DFT results

crystal  system  method  remark  ¹⁷O quadrupole coupling C_Q (eQV_zz/h) [MHz]  η (EFG)
amorphous-phase InGaZnO₄  O atom (bonded to 1 Ga and 2 Zn; to 1 Ga and 3 Zn without the defect; 1.98 Å from the defect) at interstitial H (charge -1; as a hydroxyl; nearest metals Ga at 2.5 Å, Ga at 2.5 Å, Zn at 2.6 Å, Zn at 3.0 Å and In at 3.3 Å)  r2SCAN meta-GGA  such values missed their lab check; a learned potential made the glass; it may ionize in a larger cell; metals trap two of the electrons, and in HSE06 such forms are almost never as stable as charge +1; includes a lasting rearrangement of the glass  4.09  0.68